Ge(100)-(2×1) with one OH and one H on each dimer (OH all on the same side of the row) and adsorbed SiH₃(NiPr₂) (adsorbed without dissociation, 0.78/nm²) was studied in r2SCAN+rVV10 (remark: at best metastable, as a reacted form is lower in r2SCAN+rVV10), where its minimum H-bond length, surface O-H···N (H···acceptor distance) equals 1.84 Å, its maximum change in Si–N bond length upon adsorption equals 0.029 Å, its maximum change in C–N bond length upon adsorption equals 0.019 Å and its maximum change in Si–H bond length upon adsorption equals -0.013 Å.

OH on MgO(111) after fluorination, bearing 13.1 bridging F per square nanometre (adsorbed without dissociation, 1.09/nm²) was studied in r2SCAN+rVV10, where its shortest H-bond distance r(H···F), adsorbate O-H donor equals 2.17 Å and its maximum change in O–H bond length upon adsorption equals 0.001 Å.

OH adsorbed on hydroxylated α-quartz SiO₂(10-10) (7.6 vicinal SiOH nm⁻²) (adsorbed without dissociation, 0.76/nm²) was studied in r2SCAN+rVV10, where its shortest H-bond distance r(H···O), surface-donated equals 1.62 Å and its maximum change in O–H bond length upon adsorption equals -0.002 Å.

Within r2SCAN+rVV10, Si(100)-(2×1) with one NH₂ and one H on each dimer (NH₂ all on the same side of the row) and adsorbed NO (adsorbed without dissociation, 0.85/nm²) (remark: at best metastable, as a reacted form is lower in r2SCAN+rVV10) is found to have a shortest H-bond distance r(H···N), surface-donated of 2.26 Å and a maximum change in N–O bond length upon adsorption of 0.008 Å.